GeH$_4$ adsorbate on 4H-SiC(0001) with a complete Si–H termination layer, adsorbed without dissociation, 1.02/nm² / r2SCAN+rVV10 (remark: not checked against measurements) / adsorption energy (negative if bound): -0.13 eV
Rh(C$_2$H$_4$)$_2$(acetylacetonato) complex on Rh(111) pre-dosed with 6.4 CH$_3$ per nm², 1.57 nm² cell, acac: acetylacetonate / r2SCAN+rVV10//rev-vdW-DF2 (remark: the same calculation in rev-vdW-DF2 missed its lab check on clean surfaces; the slab's lower magnetic state isn't used) / adsorption energy E$_{ads}$ (negative = bound): -1.04 eV
O$_2$ on Cl-functionalized α-cristobalite SiO$_2$(101) (4.9 Cl per nm²), adsorbed without dissociation, 0.61/nm² / RPBE-D3//r2SCAN+rVV10 (remark: not checked against measurements) / adsorption energy (negative if bound): -0.07 eV
iPrOH adsorbed on Si(100)-(2×1), with one F on each dimer atom, adsorbed without dissociation, 0.85/nm² / rev-vdW-DF2//r2SCAN+rVV10 (remark: not checked against measurements) / adsorption energy (negative if bound): -0.56 eV
Si$_2$Cl$_6$ adsorbed on Cl-precovered (7.9 nm⁻²) Si-terminated TaSi$_2$(10$\bar{1}$2), slab cell with a surface area of 1.53 nm² / RPBE//rev-vdW-DF2 (remark: the same calculation in rev-vdW-DF2 missed its lab check on clean surfaces; the surface itself rearranges; the layer rearranges into a lower form than its reference; an adsorbed state may be short-lived; may include a further rebuilding of the surface) / adsorption energy E$_{ads}$ (negative = bound): 0.25 eV / shift in adsorption energy vs. the clean surface (positive if weaker): -0.17 eV
RuO$_4$ on Ge(100)(2×1) with a single OH and a single H on each dimer, the OH groups aligned on one side of the row, adsorbed without dissociation, 0.78/nm² / rev-vdW-DF2//r2SCAN+rVV10 (remark: not checked against measurements; the gap nearly closes, so it's sensitive to the cell and method; at best metastable, as a reacted form is lower in r2SCAN+rVV10) / adsorption energy (negative if bound): -0.71 eV
RuCp2 adsorbed on amorphous Si3N4 with 4.3 F and 4.3 NH per nm², adsorbed without dissociation, 0.86/nm² / r2SCAN+rVV10 (remark: not checked against measurements; one small patch, and a learned potential made the glass; the surface is metastable, as it has a lower form) / adsorption energy (negative if bound): -0.65 eV
Sc(Me-amd)3 adsorbed on Al/Sc-terminated Al3Sc(111) precovered with 6.9 CH3 per nm², 2.03 nm² cell, Me-amd: N,N'-dimethylacetamidinate / r2SCAN+rVV10//rev-vdW-DF2 (remark: the same calculation in rev-vdW-DF2 missed its lab check on clean surfaces) / adsorption energy E$_{ads}$ (negative = bound): -0.92 eV
Al(hfac)I2 adsorbed on Al/Cu-terminated θ-CuAl2(101), hfac: hexafluoroacetylacetonate / RPBE//rev-vdW-DF2 (remark: the same calculation in rev-vdW-DF2 missed its lab check; some starts fell apart, so it may be short-lived) / adsorption energy E$_{ads}$ (negative = bound): 0.12 eV / E$_f$ vs. Al(s), HI(g), H$_2$O(g), CH$_4$(g), HF(g) and H$_2$(g): 8.10 eV
clean MgO(100) with adsorbed MoF$_6$, adsorbed without dissociation, 0.71/nm² / ωB97M-V//r2SCAN+rVV10 (remark: not checked against measurements; a bond of the surface opens) / adsorption energy (negative if bound): -2.20 eV
clean GaP(110) with adsorbed O$_2$, adsorbed without dissociation, 0.80/nm² / RPBE-D3//r2SCAN+rVV10 (remark: the same calculation in r2SCAN+rVV10 missed its lab check; at best metastable, as a reacted form is lower in r2SCAN+rVV10) / adsorption energy (negative if bound): -0.65 eV
PH3 adsorbed on AlN(0001), with three F for every four top Al atoms, coverage 1.00 per nm², intact / ωB97M-V//r2SCAN+rVV10 (remark: not checked against measurements; the slab has an unscreened polarization field; a bond of the surface opens) / adsorption energy (negative if bound): -1.67 eV
Co(iPr-dad)2 adsorbed on Co/Si-terminated CoSi(100) precovered with 10.2 H per nm², 1.56 nm² cell, iPr-dad: 1,4-diisopropyl-1,4-diazabutadiene / RPBE//rev-vdW-DF2 (remark: the same calculation in rev-vdW-DF2 missed its lab check on clean surfaces) / adsorption energy E$_{ads}$ (negative = bound): 0.33 eV
dicobalt hexacarbonyl tert-butylacetylene adsorbed on GaN(0001), with NH2 on three in four of the top Ga atoms and NH3 on the rest, adsorbed without dissociation, 0.95/nm² / HSE06-D3//r2SCAN+rVV10 (remark: not checked against measurements; the slab has an unscreened polarization field) / adsorption energy (negative if bound): -0.94 eV
atomic N adsorbed on GaAs(100)-(2×2), ending in As-S pairs, surface concentration 0.78E14 cm-2 / ωB97M-V//r2SCAN+rVV10 (remark: not checked against measurements) / adsorption energy (negative if bound): -3.88 eV / E(adsorbate/surface) − E(surface) − ½E(N$_2$): 1.12 eV
Ir(hfac)(CO)2 adsorbed on Ir(211) precovered with 2.2 Si per nm², 1.82 nm² cell, hfac: hexafluoroacetylacetonate / RPBE//rev-vdW-DF2 (remark: the same calculation in rev-vdW-DF2 missed its lab check on clean surfaces) / adsorption energy E$_{ads}$ (negative = bound): -0.82 eV
CH3 adsorbed on Ru(0001) precovered with 9.8 CO per nm², 1.02 nm² cell / rev-vdW-DF2 (remark: this method missed its lab check on clean surfaces) / adsorption energy E$_{ads}$ (negative = bound): -2.10 eV / shift in adsorption energy vs. the clean surface (positive if weaker): 0.39 eV
pyridine adsorbed on bare α-Al2O3(1-102), adsorbed without dissociation, 0.82/nm² / HSE06-D3//r2SCAN+rVV10 / adsorption energy (negative if bound): -1.85 eV
WCl5 adsorbed on aminated monoclinic HfO2(001), with 3.8 bridging NH2 and 3.8 bridging OH per nm², coverage 0.95 per nm², intact / rev-vdW-DF2//r2SCAN+rVV10 (remark: not checked against measurements; partly dissociated, with a bond stretched by over 18%; the surface is metastable, as it has a lower form) / adsorption energy (negative if bound): -1.64 eV
HCl adsorbed on Cl-precovered (5.2 nm⁻²) Si-terminated NiSi$_2$(111), slab cell with a surface area of 1.15 nm² / r2SCAN+rVV10//rev-vdW-DF2 (remark: the same calculation in rev-vdW-DF2 missed its lab check on clean surfaces) / adsorption energy E$_{ads}$ (negative = bound): -0.32 eV / shift in adsorption energy vs. the clean surface (positive if weaker): -0.12 eV
CH3 adsorbed on Al-terminated RuAl(100) precovered with 1.9 dmbd per nm², 1.61 nm² cell, dmbd: 2,3-dimethylbutadiene / r2SCAN+rVV10//rev-vdW-DF2 (remark: the same calculation in rev-vdW-DF2 missed its lab check on clean surfaces) / adsorption energy E$_{ads}$ (negative = bound): -2.10 eV
NH$_3$ adsorbed on Mo(321) with an Br precoverage of 7.2 nm⁻², slab cell with a surface area of 1.11 nm² / r2SCAN+rVV10//rev-vdW-DF2 (remark: the same calculation in rev-vdW-DF2 missed its lab check on clean surfaces) / adsorption energy E$_{ads}$ (negative = bound): -1.21 eV / shift in adsorption energy vs. the clean surface (positive if weaker): 0.08 eV
iPrOH adsorbed on hydroxylated β-Ga2O3(010), with 5.8 terminal OH and 5.8 bridging OH per nm², adsorbed without dissociation, 0.73/nm² / RPBE-D3//r2SCAN+rVV10 (remark: not checked against measurements) / adsorption energy (negative if bound): -0.89 eV
acetylacetone (enol) adsorbed on bare diamond(100), with symmetric dimers (2×1), adsorbed without dissociation, 0.99/nm² / rev-vdW-DF2//r2SCAN+rVV10 (remark: the same calculation in r2SCAN+rVV10 missed its lab check; at best metastable, as a reacted form is lower in r2SCAN+rVV10) / adsorption energy (negative if bound): -4.88 eV
otherwise bare TaC(100) slab with adsorbed methanol, adsorbed without dissociation, 0.78/nm² / r2SCAN+rVV10 (remark: this method missed its lab check) / adsorption energy (negative if bound): -1.00 eV
Co(acac)2 adsorbed on Si-terminated CoSi2(111) precovered with 6.1 Co per nm², 1.49 nm² cell, acac: acetylacetonate / RPBE//rev-vdW-DF2 (remark: the same calculation in rev-vdW-DF2 missed its lab check on clean surfaces) / adsorption energy E$_{ads}$ (negative = bound): -0.34 eV / shift in adsorption energy vs. the clean surface (positive if weaker): -1.02 eV
CH$_3$ on the Si-terminated tetragonal WSi$_2$(112) surface at an initial F coverage of 16.9 atoms/nm², slab cell with a surface area of 1.24 nm² / RPBE//rev-vdW-DF2 (remark: the same calculation in rev-vdW-DF2 missed its lab check on clean surfaces; the surface itself rearranges; the layer has a lower arrangement that the search missed; may include a further rebuilding of the surface) / adsorption energy E$_{ads}$ (negative = bound): -1.23 eV
CO$_2$ on Ni/Si-terminated NiSi(111) in the presence of preadsorbed CO (8.6 × 10¹⁴ cm⁻²), slab cell with a surface area of 1.16 nm² / optB88-vdW//rev-vdW-DF2 (remark: the same calculation in rev-vdW-DF2 missed its lab check on clean surfaces; the layer rearranges into a higher form than its reference, and a lower one may exist) / adsorption energy E$_{ads}$ (negative = bound): -0.41 eV / shift in adsorption energy vs. the clean surface (positive if weaker): 0.53 eV
CF$_2$ adsorption complex on clean Ag(111), adsorbed without dissociation, 0.87/nm² / rev-vdW-DF2 (remark: the same calculation in r2SCAN+rVV10 missed its lab check) / adsorption energy (negative if bound): -0.85 eV
monatomic iodine adsorbed on the (110) facet of RhAl terminated by both Al and Rh after uptake of 8.9 oxygen adatoms per square nanometer, slab cell with a surface area of 1.01 nm² / RPBE//rev-vdW-DF2 (remark: the same calculation in rev-vdW-DF2 missed its lab check on clean surfaces; the surface itself rearranges; may include a further rebuilding of the surface) / adsorption energy E$_{ads}$ (negative = bound): -1.69 eV / shift in adsorption energy vs. the clean surface (positive if weaker): 0.85 eV
SiH$_2$I$_2$ adsorbed on I-precovered (5.9 nm⁻²) Si-terminated Mo$_3$Si(110), slab cell with a surface area of 1.35 nm² / rev-vdW-DF2 (remark: this method missed its lab check on clean surfaces) / adsorption energy E$_{ads}$ (negative = bound): -0.39 eV
adsorbed NH$_2$ on a bare monoclinic ZrO$_2$ (001) surface, adsorbed without dissociation, 0.93/nm² / ωB97M-V//r2SCAN+rVV10 (remark: not checked against measurements; the surface is metastable, as it has a lower form) / adsorption energy (negative if bound): -1.42 eV